With r2SCAN+rVV10, we obtain for B2 Be1 Ca2 O6 (space group C2) a V/N of 11.7 A^3/atom.